DFT results

DFT (r2SCAN) gives NaGa(SeO$_4$)$_2$ (C2/m) an average QTAIM atomic volume of Na of 9.0 Å³, an average QTAIM atomic volume of Ga of 6.8 Å³, an average QTAIM atomic volume of Se of 8.2 Å³ and an average QTAIM atomic volume of O of 15.3 Å³.
DFT (r2SCAN) gives Y$_2$PdPt$_3$Al$_2$ (P3m1) a density of states at the Fermi level with spin-orbit coupling of 0.50 per eV per atom.
r2SCAN+rVV10 predicts that C$_8$H$_{22}$N$_8$NiO$_{10}$ (P$\bar{1}$) has an electron effective mass m$_e$* (5° off the b-axis) of 9.5 m_0.
DFT (r2SCAN) predicts that Mg$_2$CoB$_6$ (Pbam) has an average QTAIM atomic volume of Mg of 4.8 Å³, an average QTAIM atomic volume of Co of 10.1 Å³ and an average QTAIM atomic volume of B of 9.8 Å³.
DFT (r2SCAN) gives RbHfTiN$_3$ (Cmcm) an electron band mass of 0.35 m_0.
DFT (r2SCAN) gives Ce2PaO6 (Immm) an ε$_2$^inter(0.5 eV) of 0.59, an ε$_2$^inter(0.75 eV) of 1.4, an ε$_2$^inter(1 eV) of 0.51, an ε$_2$^inter(1.25 eV) of 0.46, an ε$_2$^inter(1.5 eV) of 0.27 and an ε$_2$^inter(2 eV) of 0.10.
r2SCAN+rVV10 gives Tl$_2$PaSn$_2$S$_6$ (C2/m) a formation energy per atom of -0.87 eV/atom.
r2SCAN+U gives Mg$_{30}$NiTiO$_{32}$ (P4/mmm) a principal EFG component V$_{zz}$ at the Ni site of -23.5 ×10²¹ V/m², an electric field gradient asymmetry η at the nickel nucleus of 0.00, a magnitude of C$_Q$(Ni) of 92.1 MHz, a position of the highest-frequency peak in the nickel NQR spectrum of 46.0 MHz, a principal EFG component V$_{zz}$ at the Ti site of -0.73 ×10²¹ V/m² and an electric field gradient asymmetry η at the titanium nucleus of 0.00.